First-principles data

According to r2SCAN+rVV10, CdAs2O6(10-11) on GaAs(110) has a separation work of 0.685 J/m^2, a closest atomic contact across the interface of 1.74 Å and an interfacial dipole energy of 1.37 eV.
According to r2SCAN+rVV10, PtGe(001) on HoHg(100) has a separation work of 3.58 J/m^2, a closest atomic contact across the interface of 2.74 Å and a work function difference (PtGe minus HoHg) of 1.35 eV.
According to r2SCAN+rVV10, Ba2SnO4(001) on ZnTe(110) has a separation work of 0.494 J/m^2, a closest atomic contact across the interface of 1.86 Å and an interfacial dipole energy of -2.92 eV.
According to r2SCAN+rVV10, TiN(100) on Au(100), fit 3 has a separation work of 1.70 J/m^2, a closest atomic contact across the interface of 2.64 Å and a work function difference (TiN minus Au) of -2.36 eV.
At the r2SCAN+rVV10 level, the interface between W(110) and TaC(001) shows an ideal work of separation (W_sep) of 3.99 J/m^2, an interfacial work of adhesion (bounded above by 2γ of the metal) of 3.99 J/m^2, a wetting angle of 88.9 degrees and an interfacial distance of 1.51 Å.
At the r2SCAN+rVV10 level, Cs(110) on Ti6Ge5(010) shows a separation work of 0.885 J/m^2, a closest atomic contact across the interface of 3.51 Å and a work function difference (Cs minus Ti6Ge5) of -2.76 eV.
According to r2SCAN+rVV10, Si(100) on AgInTe2(110), fit 2 has a separation work of 1.20 J/m^2, a closest atomic contact across the interface of 2.39 Å and an interfacial dipole energy of 0.283 eV.
According to r2SCAN+rVV10, BaHI(001) on MgF2(100) has a separation work of 0.375 J/m^2, a closest atomic contact across the interface of 3.01 Å and an interfacial dipole energy of -0.0255 eV.
According to r2SCAN+rVV10, Pnma MoO3(100) on Fm-3m K2O(111) has a separation work of 0.944 J/m^2, a closest atomic contact across the interface of 2.66 Å and an interfacial dipole energy of 4.44 eV.
According to r2SCAN+rVV10, SnF3(100) on TbNiSb(110), fit 3 has a separation work of 2.12 J/m^2, a closest atomic contact across the interface of 2.14 Å and an interfacial dipole energy of 1.46 eV.
At the r2SCAN+rVV10 level, AgInSe2(110) on CsF(110) shows a separation work of 0.618 J/m^2, a closest atomic contact across the interface of 2.08 Å and an interfacial dipole energy of 2.20 eV.
At the r2SCAN+rVV10 level, Mo3Ge(100) on cubic TaN(100) shows a separation work of 3.25 J/m^2, a closest atomic contact across the interface of 2.18 Å and a work function difference (Mo3Ge minus TaN) of 0.862 eV.
At the r2SCAN+rVV10 level, C2/c Y2SiO5(20-1) on I-42d CuGaS2(110) shows a separation work of 0.807 J/m^2, a closest atomic contact across the interface of 1.83 Å and an interfacial dipole energy of -1.49 eV.
At the r2SCAN+rVV10 level, P4/nmm BiOF(001) on F-43m ZnS(110), fit 2 shows a separation work of 0.499 J/m^2, a closest atomic contact across the interface of 2.12 Å and an interfacial dipole energy of -1.34 eV.
According to r2SCAN+rVV10, CaIn2P2(0001) on YF3(101) has a separation work of 0.613 J/m^2, a closest atomic contact across the interface of 2.22 Å and an interfacial dipole energy of 0.460 eV.
According to r2SCAN+rVV10, La2Zr2O7(110) on ScNiBi(110) has a separation work of 0.899 J/m^2, a closest atomic contact across the interface of 2.00 Å and an interfacial dipole energy of -1.39 eV.